First-principles data

At the RPBE on r2SCAN geometries level, Pt on Ti's site at the top of the slip by 1/3[-12-10] on (10-10) in Ti (space group P63/mmc) (remark: not checked against measurements) shows a segregation energy at the site closest to the fault plane (negative = bound) of -0.088 eV and a ΔE_seg (most favorable site near the fault, negative = segregation favored) of -0.346 eV. According to ωB97X-D3(BJ), gaseous Co(CO)(NO)(NMe3)⁻ (doublet, anion of: carbonyl(nitrosyl)(trimethylamine)cobalt) has a zero-point energy correction of 3.715 eV. According to r2SCAN+rVV10, the band of the scissor of CH2 bonded to three Ru (one mode per cell) at the reacting site after the step Me* → CH2* + H* (earlier: Me is adsorbed alone) on bare Ru(0001) (1.0 nm² cell) (remark: such values missed their lab check in r2SCAN+rVV10; the product may have lower forms) has a harmonic normal-mode frequency of 1569 1/cm and a ν̃_harm with H replaced by ²H of 1128 1/cm. According to r2SCAN+rVV10 on rev-vdW-DF2 geometries, an ordered monolayer of the phosphonic acid C2H7O3P (R-PO(OH)2 → RPO3H* + ½ H2, R = ethyl) on unmodified iridium (111) (molecular coverage 4.49 nm⁻², 2 per periodic cell) (remark: not checked against measurements; a thicker slab probably binds a little more strongly) has a SAM formation energy per molecule vs the unfunctionalized surface and gas-phase precursor (negative if exothermic) of -1.62 eV. According to GGA-PBEsol, the band of the wag of CH2 bonded to C and three Mo (one mode per cell) at the reacting site before the step Et* → CH2=CH2* + H* (earlier: Et is adsorbed alone) on Mo(110) (clean) (1.1 nm² supercell) (remark: not checked against measurements) has an IR intensity per cell with the field normal to the surface of 1.0 km/mol. According to r2SCAN + one-dimensional multiphonon theory with HSE06 coupling, Cr_B in cubic boron nitride (M_tot = 2 μ_B at q = +1, M_tot = 3 μ_B at q = 0) (remark: other routes probably dominate; such values missed their lab check badly, and real capture can be far faster) has a σ_p(T = 300 K) for direct multiphonon capture of a hole at a defect of charge 0 of 6.3e-23 cm². According to optB86b-vdW on r2SCAN geometries, Mn diffusing by the vacancy mechanism in niobium subnitride (space group #162) (substituting for Nb, as a complex with a vacant Nb site) (remark: not checked against measurements) has a vacancy–solute binding energy, positive for attraction of 0.28 eV. At the PBEsol on HSE06 geometries level, a Si dangling bond (backed by two Si and one O) with P in place of the Si (charge 0; 0.4 Å into the Si from the Si/SiO2 interface at the channel's lower face; nearest its centre are P at 0.0 Å, O at 1.6 Å and Si at 2.3 Å) in a stack of HfO2/SiO2 on Si(001) (remark: atoms' shifts narrowly missed their lab check; one small model of the interface) shows a defect-induced initial-state O 1s CLS of a single atom at 1.6 Å from the centre of the defect of 0.41 eV, a defect-induced ΔE_B(Si 2p) (initial state, averaged over 2 atoms 2.3 Å from the defect center) of 0.28 eV, a defect-induced initial-state Si 2p CLS of a single atom at 3.2 Å from the centre of the defect of 0.11 eV, a defect-induced ΔE_B(Si 2p) (initial state, averaged over 2 atoms 3.8 Å from the defect center) of -0.01 eV, a defect-induced initial-state Si 2p binding-energy shift averaged over 2 atoms 3.9 Å from the defect center (lower-valued of 2 site types at that distance) of 0.00 eV and a defect-induced Si 2p core-level binding energy shift (initial-state approximation, single atom at 3.9 Å from the defect centre, higher-valued of 2 groups there) of 0.04 eV. According to PBEsol ΔSCF on r2SCAN+rVV10 geometries, a C atom (in C2H6OSSb; bonded to 3 H and C) of the adsorbed product of the step O-Sb(OEt)2* + H2S → O-Sb(OEt)(SH)* + EtOH (earlier: Sb(OEt)3 binds at O-H and loses OEt as EtOH) on α-cristobalite SiO2(101) with 4.9 single silanols per nm² (coverage 0.61 per nm²) (remark: its lab check passed, but had no case like this; the product may have lower forms; less sure, as electrons probably drifted into a level that the hole pulls down) has a binding energy E_b of the carbon 1s level with respect to the vacuum level of the surface without adsorbates (calibrated to one measured line) of 290.31 eV. According to DLPNO-CCSD(T)/CBS//B3LYP-D4 plus ωB97M-V/SMD solvation, the oxidation of the Si-Si bond in the silicon cluster model SiH2(OH)-SiH3 by aqueous H2O2/HF (stepwise oxidation by 1 molar preassociated etchant with 3 added explicit waters) (remark: this method missed its lab check) has a reactant-complex free energy at 25 °C, referenced to the free reactants of 20.8 kJ/mol, a free energy of TS1 with respect to the isolated reactants at 25 °C (Si–O formation with 5 H transfers) of 79.3 kJ/mol, a ΔG of the adduct intermediate with respect to the separate reactants at 25 °C of 45.9 kJ/mol, a Gibbs free energy of TS2 (Si–O bond formation, Si–Si and O–O bond cleavage, 2 H transfers) relative to the separated reactants at 25 °C of 101.8 kJ/mol and a ΔG_PC relative to isolated reactants (T = 25 °C) of -519.6 kJ/mol. At the r²SCAN level, Ti5Si3 (space group P63/mcm) (Mn5Si3-type structure, in tension along [10-10], other stresses relaxed) shows an ε_trans along [-12-10] at ε_axial = +15% of -4.0 % and an ε_trans along [-12-10] at ε_axial = +17.5% of -4.7 %. At the r2SCAN+rVV10 level, the ligand transfer F* + SnCl2 → Cl* + SnFCl, which hands Cl to a top Zn atom (originally bonded to 4 F and 1 O) on fluorinated wz-ZnO(10-10), 11.9 F nm⁻² (surface unit cell of 1.34 nm²) (remark: not checked against measurements; the surface is metastable, as it has a lower form) shows a ΔE_min of the bound states found relative to the separated reactants of -2.14 eV and a ΔE_reaction, most strongly bound state found to noninteracting products of 1.81 eV. At the transition-state theory on RPBE//r2SCAN+rVV10 level, the ligand transfer F* + HI → I* + HF, which hands I to a top Al atom (originally bonded to 5 F) on (11-20) surface of α-AlF3 (surface unit cell of 1.39 nm²) (remark: r2SCAN+rVV10 missed its lab check on barriers; the products lie above the transition state) shows a log10 of the rate of passing over the activation barrier in s⁻¹ per available site, gas reactant at 1 Torr, 150 °C of -2.8, a log10 of the rate of passing over the activation barrier in s⁻¹ per available site, gas reactant at 1 Torr, 250 °C of -1.9 and a log10 of the rate of passing over the activation barrier in s⁻¹ per available site, gas reactant at 1 Torr, 350 °C of -1.2. At the HSE level, W on Hf's site in HfZrO4 (space group Pc) (polar orthorhombic phase, Hf and Zr in alternate (001) planes, charge -2, spin 1, about C1 symmetry, nucleus: Zr with 7 O at 2.06 to 2.33 Å and 1 W at 2.87 Å, 2.87 Å from the atom with the most spin) (remark: this charge is never the stable one) shows an integrated spin magnetization in the atom's Voronoi volume of -0.099 electrons, an integrated s spin density inside the atomic PAW sphere of -0.011 electrons, a local p-channel spin population (PAW-sphere projection) of -0.001 electrons and a d contribution to the site's PAW-sphere spin magnetisation of -0.070 electrons. According to r²SCAN, interstitial Au in zinc-blende GaAs (space group F-43m) (in its lowest form at each charge) has a lowest principal value of the elastic dipole tensor for q = +1, E_F = E_VBM (positive = expansive) of 9.1 eV, an intermediate principal value of the elastic dipole tensor (positive = expansive) for charge state +1, Fermi level at the VBM of 11.2 eV and a highest principal component of the elastic dipole tensor, P_max (charge state +1, Fermi level at the valence band maximum, positive for expansion of the host) of 11.2 eV. At the r2SCAN+rVV10 level, the reaction La* + 3 Cl* + Hacnac(g) → La vacancy + LaCl2(acnac)(g) + HCl(g) (acnac = 4-iminopent-2-en-2-olate) at a top La atom (originally bonded to 8 Cl) on LaCl3(10-10) (1.96 nm² cell) (remark: this method missed its lab check on which materials etch) shows a net reaction energy per atom removed of 4.69 eV. At the HSE level, Co_i in corundum (aluminum(III) oxide) (charge +2, spin 3/2, about Ci symmetry, nucleus: Al with 6 O at 1.82 to 1.99 Å and 1 Co at 2.25 Å, 2.25 Å from the atom with the most spin, mean of 2 alike) (remark: the isotropic part lacks core polarization) shows an isotropic hyperfine parameter a for ²⁷Al of -5.72 MHz and a ²⁷Al dipolar hyperfine coupling b (A_∥ = a_iso + 2b) of 1.19 MHz. At the LAK on r2SCAN geometries level, an O atom (bonded to 3 In and 1 Ga at 2.10 to 2.22 Å) in amorphous In-Ga oxide (In:Ga = 2:1) (defect-free, quenched sample 5) (remark: such values missed their lab check; a learned potential made the glass) shows a NQCC C_Q for ¹⁷O of -2.16 MHz. At the PBEsol ΔSCF on r2SCAN+rVV10 geometries level, an O atom (bonded to C, and to 2 In of the surface) of intact adsorbed HCOOH on clean In2O3(111) (bixbyite, space group Ia-3) (θ = 0.56 nm⁻²) (remark: not checked against measurements; at best metastable, as a reacted form is lower; a bond of the surface opens) shows an O 1s binding energy minus that of O bonded to C in gaseous HCOOH of -2.95 eV. According to TASK, O at an interstitial site near the interface between (001)-oriented bixbyite In2O3 and an amorphous Al2O3 overlayer (2.7 Å into the amorphous Al2O3 from interface 2, bonded to 1 Al + 1 In + 1 O at charge +2, bonded to 3 Al at charge -2) (remark: one site in one model; the defect moves or rebonds away from this site; not converged with the cell's size; its depth differs with its charge; the same calculation in HSE06 missed its lab check) has an effective correlation energy U (negative for negative-U behavior), charge state -1 of 0.09 eV. At the r²SCAN level, an In atom (bonded to 6 O; 3.99 Å from the defect) at an O vacancy holding one H (charge -1; as H on metal; the missing O was bonded to 3 In and 1 Zn; nearest metals In at 1.8 Å, In at 2.3 Å, Zn at 2.7 Å, In at 3.7 Å and In at 3.8 Å) in amorphous indium-zinc oxide (2:1 In:Zn) (remark: such values missed their lab check, which had only other elements; a learned potential made the glass; it may ionize in a larger cell; metals trap two of the electrons, and in HSE06 such forms are almost never as stable as charge +1) shows a nuclear quadrupole interaction constant C_Q(¹¹⁵In) of 197 MHz and an electric field gradient asymmetry parameter of 0.54. According to LAK on r2SCAN geometries, a Ga atom (bonded to 4 O; 3.43 Å from the defect) (the higher in coupling of 2 such) at interstitial H (charge -1; as a hydroxyl; nearest metals Ga at 2.3 Å, Zn at 2.6 Å, Zn at 2.7 Å, Ga at 2.7 Å and Ga at 3.4 Å) in amorphous gallium-zinc oxide (1:5 Ga:Zn) (remark: such values missed their lab check; a learned potential made the glass; metals trap two of the electrons, and in HSE06 such forms are almost never as stable as charge +1) has a C_Q(⁷¹Ga) of 11.7 MHz. According to PW6B95-D3(BJ)//ωB97X-D3(BJ), the protonolysis reaction InH2Cl(g) + H2(g) → InH3(g) + HCl(g) has an enthalpy change from reactants to products at 298 K of 116.9 kJ/mol. At the r2SCAN+rVV10 level, the etch step (*Ge)(*GeH)2GeF + HF(g) + H2O(g) → (*GeH)2GeF2 + *GeH + H2O(g) (HF breaking the Ge-Ge back bond, with H2O as the proton's relay) on Ge(110) surface with each topmost Ge atom bonded to one H atom (1.36 nm² supercell) shows a bond length d_Ge–F in the product for the bond formed in the reaction of 1.75 Å and a bond length d_Ge–H in the product for the bond formed in the reaction of 1.54 Å. At the r²SCAN level, Pd_Si in zircon-type ZrSiO4 shows a net atomic charge of Pd from Bader analysis, defect charge state -4 of 0.19 e. At the r2SCAN+rVV10//rev-vdW-DF2 level, the surface reaction CH2C(CH)CH2* → CH2C(C)CH2* + H* over η2-CuAl(001) (Al/Cu termination, b < c < a setting) (remark: the same calculation in rev-vdW-DF2 missed its lab check) shows an activation energy from the adsorbed reactant of 1.49 eV. At the harmonic transition-state theory on r2SCAN+rVV10//rev-vdW-DF2 level, the reaction CHCCCH* → CHCCC* + H* on Al/Ru-terminated RuAl(110) (remark: the same calculation in rev-vdW-DF2 missed its lab check on barriers; the slab's lower magnetic state isn't used) shows a log10(k_1/s⁻¹), forward step, T = 200 °C of 5.6, a log10(k_1/s⁻¹), forward step, T = 300 °C of 7.0, a log10(k_1/s⁻¹), forward step, T = 400 °C of 8.0, a log₁₀(k_−1/s⁻¹), reverse step, per site with θ = 1 for each reacting adsorbate, T = 300 °C of 5.4 and a log10 of the reactive sticking coefficient at 300 °C of 0.0. According to HSE, interstitial Au in AlSb (space group F-43m) has a nearest-neighbour Au–Al distance, charge state +1 of 2.60 Å and a nearest-neighbour Au–Al distance, charge state -1 of 2.59 Å. At the rev-vdW-DF2//r2SCAN+rVV10 level, the reaction Sn* + 4 F* + 2 NH3(g) → Sn vacancy + SnF4(NH3)2(g) at a top Sn atom (originally bonded to 5 O and 1 F) on fluorinated rutile SnO2 (110) facet with 9.3 × 10¹⁴ F atoms/cm² (surface unit cell of 1.29 nm²) (remark: not checked against measurements; sensitive to the slab's thickness) shows a net reaction energy per atom removed of 2.46 eV. According to r2SCAN + transition-state theory with a kT/h prefactor, a Si dangling orbital (•Si≡Ge2O) in the near-interface region of HfO2/SiO2 on (001)-oriented Si0.75Ge0.25 strained to the Si lattice (0.4 Å into the Si0.75Ge0.25 from interface 4, the lower (001) face of Si0.75Ge0.25 against SiO2, total charge +1, reaction: Si-H → H in one of that atom's back bonds) (remark: one path at one site in one model; a carrier stays in the bands, so the reacting atoms have another charge; the same calculation in HSE06 missed its lab check) has a log10 of the ZPE-corrected forward rate constant in s⁻¹ at 125 °C of -10.4 and a log10 of the ZPE-corrected forward rate constant in s⁻¹ at 400 °C of -0.7. According to r2SCAN+rVV10//rev-vdW-DF2, the surface step Zr(CH3C(CH2)CH3)Br3* → ZrBr3* + CH3C(CH2)CH3* on ZrAl3(110) (D023 structure, Al-terminated) (remark: this method puts whole depositions too far uphill) has a surface reaction energy ΔE, each adsorbate in its own cell of 0.55 eV. According to LDA on r2SCAN+rVV10 geometries, a shorted metal-ferroelectric-metal structure of Pca2_1 ZrO2(001) with Ti(0001) as top and bottom electrodes (monodomain layer 8 cation planes thick, abrupt junctions, hcp Ti strained to be commensurate with it, P taken as the difference from cubic fluorite) (remark: the same calculation in r2SCAN+rVV10 missed its lab check; includes any change in the interface's bonding) has an n-type Schottky barrier for P away from the electrode relative to P toward it of 0.30 eV.